Calculated properties

V_C near the nitrided SiO2/4H-SiC interface on the polar faces, 3.2 Å into the 4H-SiC from interface 2, the C face, (000-1), of 4H-SiC against nitrided SiO2, at a site bonded to 4 Si by TASK (remark: one site in one model; includes a wider rearrangement of the stack; involves a charge that breaks a bond of the interface's own; the same calculation in HSE06 missed its lab check) -> transition level above valence band of 4H-SiC (-1/-2) 2.89 eV
vacant C site near the interface of Al2O3 on 4H-SiC(0001), Si-coordinated site (CN = 4) in 4H-SiC, d = 1.4 Å from interface 1, (0001) Si face in contact with Al2O3 by HISS (remark: one site in one model; the defect moves or rebonds away from this site; the same calculation in HSE06 missed its lab check) -> transition level above valence band of 4H-SiC (+2/0) 2.43 eV